Q: What does transition-state theory on rev-vdW-DF2//r2SCAN+rVV10 give for the reaction [C2H3O2]* + Ru(C6H6)(chd) → [C2H3O2]Ru(C6H6)* + chd (Ru(C6H6)(chd) = (benzene)(1,3-cyclohexadiene)ruthenium) at a full inhibitor layer of acetic acid (bound by AcOH + NH2* → C2H3O2* + NH3; 4.3 per nm²), less one molecule per cell, on a-Si3N4 surface bearing 4.3 NH2 groups and 4.3 NH groups per nm² (supercell area 1.16 nm², p_gas = 10 Pa) (remark: not checked against measurements; from a constrained structure, not a true saddle; its edge-sharing tetrahedra may be unusually reactive; one patch of a glass that a learned potential made; the slab has a lower form; the true top may be higher; with estimated vibrations)?
A: The base-10 logarithm of the unimolecular rate constant from the adsorbed state in s⁻¹ at 250 °C is -14.0.

Task: estimate the transition-state theory on rev-vdW-DF2//r2SCAN+rVV10 result for butylphosphonic acid adsorbed on a-HfO2 with a surface OH coverage of 6.7 per nm² (simulation cell cross-section 1.19 nm²) (remark: not checked against measurements; one patch of a glass that a learned potential made).
Answer: molecular desorption activation energy from the local Arrhenius slope at 250 °C 1.91 eV, log10[k_des,mol (s⁻¹)] at 150 °C -1.9, log10[k_des,mol (s⁻¹)] at 250 °C 2.5, log10[k_des,mol (s⁻¹)] at 350 °C 5.4 and log10[k_des,mol (s⁻¹)] at 450 °C 7.5

Q: What does rev-vdW-DF2 on r2SCAN+rVV10 geometries give for Cs adatom on a free-standing 1H-MoS2 monolayer with a nearest-neighbour S divacancy in the top layer (remark: the same calculation in r2SCAN+rVV10 missed its lab check)?
A: The E_bind at the most favourable binding site, free-atom reference, positive when bound is 2.95 eV, the saddle-point energy for passing through, measured from the free-atom limit is 8.68 eV, the energy at the most stable site relative to an adatom on the pristine sheet is -1.11 eV and the ΔE_TS for passing through the sheet (ref. adatom on pristine sheet) is 10.53 eV.

Q: What does HSE06-D3//r2SCAN+rVV10 give for SiCl2 bound to hydroxylated monoclinic ZrO2(-111), areal density of bridging OH 4.5/nm² (associative (non-dissociative) adsorption at 0.75 nm⁻²) (remark: not checked against measurements; a bond of the surface opens)?
A: The adsorption energy E_ads (negative = exothermic) is -2.90 eV.

Q: What does r2SCAN+rVV10 give for the reaction Si-O + HF → Si-F + H-O of one molecule with one Si-O bond in phosphosilicate glass with one P to eight Si (modelled as Si32P4O74) (at one 1.6 Å bond picked as typical, with the attacked Si bonded to 4 O, and the leaving O to 2 Si at an angle of 156° to the bond, at the transition state) (remark: the glass is a bond-switching model)?
A: The net Bader charge of the silicon atom under attack is 3.28 e, the net Bader charge on the departing O is -1.54 e, the QTAIM charge of the molecule's F atom is -0.82 e and the atoms-in-molecules (AIM) net charge of the transferred hydrogen is 0.68 e.

Q: What does PBEsol give for substitutional gallium (GaIr) in fcc Ir (Fm-3m) (remark: this method missed its lab check)?
A: The defect relaxation volume is 0.0 Å3, the formation energy sensitivity to equibiaxial tensile strain in the (111) plane, ∂E_form/∂ε is -1 meV/% and the strain derivative of the defect formation energy under uniaxial tension along [100] is 0 meV/%.

Task: estimate the optB88-vdW//rev-vdW-DF2 result for the dissociation of SiClN(C(CH3)(NCH3))(CH3)* into Me-amd* and SiCl* on the Ni-terminated δ-Ni2Si(100) surface (axes b < a < c) (Me-amd: N,N'-dimethylacetamidinate) (remark: the same calculation in rev-vdW-DF2 missed its lab check).
Answer: activation barrier relative to the adsorbed reactant 0.59 eV

Q: What does PBEsol ΔSCF on r2SCAN geometries give for magnesium on the copper site (MgCu) in cuprite Cu2O (charge +1, atom: O with 3 Cu at 1.85 to 1.87 Å and 1 Mg at 1.94 Å, 1.6 Å from the defect) (remark: such values missed their lab check)?
A: The O 1s BE shift vs. pristine crystal is 0.11 eV.

Task: estimate the transition-state theory on optB88-vdW//r2SCAN+rVV10 result for the reaction RuCp2 → C10H9Ru* + H* (by C-H scission, with the H going to the surface's N; RuCp2 = bis(cyclopentadienyl)ruthenium) at a full inhibitor layer of 3-hexyne (bound by hexyne → C6H9* + ½ H2; 2.8 per nm²), less one molecule per cell, on clean TiN(100) (supercell area 1.78 nm², p_gas = 10 Pa) (remark: not checked against measurements; the product can fall back, so it assumes a further step that takes 1 s; with estimated vibrations).
Answer: log10 of the site-normalized net reaction rate in s⁻¹ at 150 °C, with competing channels neglected -15.2, log10 of the site-normalized net reaction rate in s⁻¹ at 250 °C, with competing channels neglected -14.6 and log10 of the site-normalized net reaction rate in s⁻¹ at 350 °C, with competing channels neglected -14.2

Q: What does PBEsol give for F interstitial solute at the Sigma 5 (310) symmetric tilt grain boundary with tilt axis [001] in CsCl-type IrAl (solute coverage of one atom per 0.85 nm²) (remark: not checked against measurements)?
A: The Rice-Wang ΔW_sep per solute, most favorable free-surface site on either side of the fracture (< 0 embrittling) is -2.49 eV.

Task: estimate the LAK on r2SCAN geometries result for an O atom (bonded to 2 In and 2 Zn; 3.57 Å from the defect) at an O vacancy (charge +2; the missing O was bonded to 1 In and 4 Zn; nearest metals Zn at 2.0 Å, Zn at 2.0 Å, In at 2.3 Å, Zn at 2.8 Å and Zn at 2.9 Å) in amorphous ternary oxide containing indium and zinc in a mole ratio of 1 to 3 (remark: such values missed their lab check; a learned potential made the glass).
Answer: ¹⁷O NMR quadrupolar coupling parameter C_Q -1.31 MHz

Q: What does LAK on r2SCAN geometries give for an O atom (bonded to 3 In and 1 Zn at 2.07 to 2.44 Å) in amorphous indium gallium zinc oxide with an atomic ratio of In:Ga:Zn = 3:2:1 (quenched structure 2, no defects) (remark: such values missed their lab check; a learned potential made the glass)?
A: The ¹⁷O NMR quadrupolar coupling parameter C_Q is 2.74 MHz.

Task: estimate the transition-state theory on rev-vdW-DF2//r2SCAN+rVV10 result for the reaction [C6H5N]H* + SiH2(NEt2)2 → [C6H5N]SiH2(NEt2)* + HNEt2 (SiH2(NEt2)2 = bis(diethylamino)silane) at a full inhibitor layer of aniline (bound by aniline → C6H6N* + ½ H2; 2.6 per nm²) on bare Mo(110) surface (supercell area 1.54 nm², p_gas = 10 Pa) (remark: not checked against measurements; an unconfirmed saddle; with estimated vibrations).
Answer: log10 of the site-normalized net reaction rate in s⁻¹ at 150 °C, with competing channels neglected -14.9, log10 of the site-normalized net reaction rate in s⁻¹ at 250 °C, with competing channels neglected -12.7 and log10 of the site-normalized net reaction rate in s⁻¹ at 350 °C, with competing channels neglected -11.2

Task: estimate the RPBE result for the Σ3 (112)[1-10] symmetric tilt CSL boundary in CsCl-type RhAl with Al substituted by Rh (areal concentration: one antisite defect in every 0.87 nm²) (remark: not checked against measurements).
Answer: energy change on moving the solute from a substitutional site in bulk RhAl to the most stable segregation site -0.88 eV

Q: What does HISS give for oxygen vacancy (V_O) in the vicinity of the Al2O3/GaN(0001) interface (a-Al2O3/GaN(0001) Ga-face, interface 1, 0.8 Å into the a-Al2O3) (remark: one site in one model; a lower structure may be missing; the same calculation in HSE06 missed its lab check)?
A: The thermodynamic charge transition level ε(+2/0) referenced to the GaN valence band maximum is 2.47 eV.

Q: What does r2SCAN give for an In atom (neighbours O at 2.09, 2.14, 2.17, 2.21 and 2.27 Å; nearest metal Ga at 2.97 Å; 2.28 Å from the defect) with the most spin in its sphere at an O vacancy (charge +1; the missing O was bonded to 2 In, 1 Ga and 1 Zn; nearest metals Zn at 2.1 Å, In at 2.2 Å, In at 2.3 Å, Ga at 2.5 Å and In at 3.3 Å) in amorphous indium gallium zinc oxide with an atomic ratio of In:Ga:Zn = 1:2:1 (remark: not checked against measurements; a learned potential made the glass; this method's Ga and In couplings were 30 to 70% too small in two measured radicals; the isotropic part lacks core polarization; this form is never the stable one in HSE06)?
A: The A_iso(¹¹⁵In) is 1451 MHz, the ¹¹⁵In HFCC (smallest-magnitude principal component) is 1391 MHz, the ¹¹⁵In A-tensor principal value (middle by absolute value) is 1396 MHz and the largest-magnitude eigenvalue of the In-115 hyperfine matrix is 1566 MHz.

Task: estimate the ωB97M-V//ωB97X-D3(BJ) result for gaseous GaFCl2 (name: dichlorofluorogallium) (remark: not checked against measurements).
Answer: adiabatic IE 11.70 eV, vertical electron affinity 0.47 eV, adiabatic EA 1.89 eV and VDE (anion) 3.23 eV

Task: estimate the PBEsol + defect scattering theory result for antisite rhenium on the aluminum sublattice (ReAl) in orthorhombic ReAl6 (Cmcm) (crystallographic Al site with multiplicity 8 and Wyckoff letter e) (remark: not checked against measurements; only the initial slope, as a whole at.% may add far less).
Answer: direction-averaged residual resistivity per atomic percent in the dilute limit 107 μΩ cm per at.%

Q: What does PBEsol (partly with r2SCAN force constants) + T-matrix and Boltzmann transport give for arsenic on the indium site (AsIn) in zinc-blende InP (F-43m) (neutral charge state, defect density 1×10²⁰ cm⁻³) (remark: the same calculation in r2SCAN missed its lab check; from a small supercell, whose images affect the defect strongly)?
A: The average defect scattering rate of 0.5 THz phonons from mass contrast alone is 0.0072 ns⁻¹, the average defect scattering rate of 1 THz phonons from mass contrast alone is 0.16 ns⁻¹, the average defect scattering rate of 1.5 THz phonons from mass contrast alone is 1.7 ns⁻¹, the average defect scattering rate of 2 THz phonons from mass contrast alone is 13 ns⁻¹ and the average defect scattering rate of 3 THz phonons from mass contrast alone is 11 ns⁻¹.

Q: What does ωB97M-V//r2SCAN+rVV10 give for trimethyl(pyrrolidino)silane adsorbed on amorphous SiO2 with 4.1 OH per nm² (coverage 0.69 per nm², reacted: SiC7H18N (with H from the surface, unbound)) (remark: the same calculation in r2SCAN+rVV10 missed its lab check; one small patch, and a learned potential made the glass; the surface is metastable, as it has a lower form; other products may be lower)?
A: The reactive adsorption energy from the gas (negative if exothermic) is -1.16 eV.

Q: What does LAK give for substitutional C at the O site in an amorphous HfO2 stack between TaN(001) electrodes (2.1 Å from the outermost electrode layer at interface 1, site with 3 Hf + 1 Ta nearest neighbours, areal density 8.0×10¹³ cm⁻²) (remark: one site in one model; only its sign was checked against measurements)?
A: The Δφ_bn (positive if EWF rises) is -0.12 eV.

Q: What does r2SCAN give for an In atom (neighbours O at 2.04, 2.07, 2.12 and 2.14 Å; nearest metal In at 3.26 Å; 2.08 Å from the defect) with the most spin in its sphere at an O vacancy (charge +1; the missing O was bonded to 3 In; nearest metals In at 2.1 Å, In at 2.1 Å, In at 2.1 Å, Ga at 3.5 Å and In at 3.8 Å) in amorphous indium gallium zinc oxide with an atomic ratio of In:Ga:Zn = 3:1:1 (remark: a learned potential made the glass; this form is never the stable one in HSE06)?
A: The atomic s spin population ρ_s in the PAW sphere is 0.039 electrons, the p-electron spin moment of the atom within its PAW sphere is 0.035 electrons and the d component of the site-projected spin magnetisation (PAW sphere) is 0.013 electrons.

Task: estimate the harmonic transition-state theory on rev-vdW-DF2 result for SiH3OCH(CH2N(CH3)2)(CH3)* → SiH3* + dmap* on the Ni/Si-terminated NiSi(111) surface (dmap: 1-dimethylamino-2-propoxide) (remark: this method missed its lab check on barriers; the path may rise further; it probably has a faster way to split; only an estimate, as no saddle converged).
Answer: log₁₀ of the forward rate constant k_f (s⁻¹) at 200 °C 6.1, log₁₀ of the forward rate constant k_f (s⁻¹) at 300 °C 7.0, log₁₀ of the forward rate constant k_f (s⁻¹) at 400 °C 7.6, log10 of the reverse rate coefficient in s⁻¹ per surface site at 300 °C, for unit coverages of the reacting species -3.3 and log10 of the reactive sticking coefficient at 300 °C -1.7

Task: estimate the r2SCAN result for F on O's site in amorphous In-Ga oxide (In:Ga = 3:1) (at an O site originally bonded to Ga at 1.93 Å, Ga at 1.93 Å, In at 2.13 Å) (remark: a learned potential made the glass; not checked against measurements; one site in one model).
Answer: V_O filling energy per ½F2 (charge 0 vacant, +1 occupied, ε_F at the CBM, negative if energy is released) -4.82 eV and V_O filling energy per ½F2 (charge +2 vacant, +1 occupied, ε_F at the CBM, negative if energy is released) -3.61 eV